Simulation summary

Within r2SCAN meta-GGA, Y2Cu2Ge3 (space group Cmcm) is found to have a L* of 76, a CIE a* of -2, a b* coordinate in CIELAB colour space of -1 and a CIELAB chroma C* of 2. the La-Mg-Co-Cu compound La2Mg4CoCu (space group Amm2) was studied in r2SCAN meta-GGA, where its mean atoms-in-molecules (AIM) charge on La equals 0.97 e, its mean atoms-in-molecules (AIM) charge on Mg equals 0.92 e, its mean atoms-in-molecules (AIM) charge on Co equals -2.98 e and its mean atoms-in-molecules (AIM) charge on Cu equals -2.63 e. monoclinic Ni3As2O8 was studied in r2SCAN+U, where its C11 equals 223 GPa, its C12 equals 87.7 GPa, its C13 equals 88.2 GPa, its C22 equals 245 GPa, its C23 equals 90.8 GPa and its C33 equals 216 GPa. Within r2SCAN meta-GGA, the Cu-Ag compound Cu7Ag (space group C2/m) is found to have a DOS at EF of 0.28 per eV per atom. Rb7TeCl5 (space group Cmcm) was studied in r2SCAN+rVV10, where its heat of formation equals -2.00 eV atom⁻¹. Within r2SCAN shifted to the HSE06 gap, beta-SrCN2 (space group R-3m) is found to have a refractive index for 589 nm light polarised normal to the c axis of 1.61 and a nc(589 nm) of 2.14. RbTlAu2Se2 (space group Amm2) was studied in HSE06 hybrid DFT, where its theoretical minimum direct band gap equals 1.70 eV, its theoretical energy gap including spin-orbit interaction equals 1.48 eV and its theoretical minimum direct band gap with spin-orbit coupling equals 1.51 eV. strontium yttrium iridium oxide (Sr2YIrO6) (space group Fm-3m) was studied in r2SCAN meta-GGA, where its electric field gradient Vzz at Sr equals 0.00 ×10²¹ V/m², its electric field gradient Vzz at Y equals 0.00 ×10²¹ V/m², its electric field gradient Vzz at Ir equals 0.00 ×10²¹ V/m², its electric field gradient Vzz at O equals 5.66 ×10²¹ V/m², its asymmetry parameter η of the O EFG tensor equals 0.00 and its magnitude of e²qQ/h at the O site equals 3.51 MHz. Within r2SCAN meta-GGA, manganese gallium germanide (Mn6GaGe) (space group P-6m2) is found to have an electron occupation of the 3d subshell per manganese atom of 5.7, a Mn 3d-band center vs. EF (occupied states) of -3.04 eV, an electron occupation of the 4s subshell per gallium atom of 1.4, a Ga 4s-band center vs. EF (occupied states) of -7.40 eV, an electron occupation of the 4p subshell per gallium atom of 3.0 and a Ga 4p-band center vs. EF (occupied states) of -3.45 eV. the Ir-Cu-Zn compound IrCu4Zn (space group Cmmm) was studied in r2SCAN meta-GGA, where its bare plasma frequency ωpl equals 5.27 eV, its rms Fermi velocity ⟨v_F²⟩^(1/2) equals 5.91 ×10⁵ m/s, its figure of merit ρ0λ equals 11.3 ×10⁻¹⁶ Ω m², its smallest intraband plasma frequency equals 5.05 eV, its largest principal value of ωp equals 5.39 eV and its resistivity × MFP along the best axis equals 10.4 ×10⁻¹⁶ Ω m². potassium indium bromide (KInBr3) (space group P-3) was studied in HSE06 hybrid DFT, where its theoretical minimum direct band gap equals 3.38 eV and its theoretical energy gap including spin-orbit interaction equals 3.31 eV. Within r2SCAN meta-GGA, palladium aluminum silicide (PdAl6Si2) (space group P-62m) is found to have a mean atoms-in-molecules (AIM) charge on Pd of -3.86 e, a mean atoms-in-molecules (AIM) charge on Al of 1.50 e and a mean atoms-in-molecules (AIM) charge on Si of -2.57 e. Within r2SCAN meta-GGA, the V-W-Mo compound VWMo (space group Amm2) is found to have a Re εr at 633 nm wavelength of -1.3 and an imaginary part of the dielectric function at 633 nm of 27. Within r2SCAN meta-GGA, dysprosium manganese silicide (DyMnSi) (space group Pnma) is found to have an electron occupation of the 5d subshell per dysprosium atom of 2.3, a Dy 5d-band center vs. EF (occupied states) of -2.31 eV, an electron occupation of the 3d subshell per manganese atom of 5.6, a Mn 3d-band center vs. EF (occupied states) of -3.04 eV, an electron occupation of the 3p subshell per silicon atom of 3.4 and a Si 3p-band center vs. EF (occupied states) of -2.70 eV. Within r2SCAN meta-GGA, yttrium cobalt iridium silicide (YCoIrSi2) (space group I-4m2) is found to have an ε″ (interband, 3 eV) of 12 and an ε″ (interband, 5 eV) of 8.5. Ho(CH3ON)2(HCO2)3 (space group C2) was studied in r2SCAN meta-GGA, where its effective hole mass along a direction tilted 13° from the normal to the a–b plane equals 2.5 m_e, its b-axis hole mass mh,b equals 8.6 m_e and its hole band mass in a direction inclined at 13° to [100] equals 12 m_e.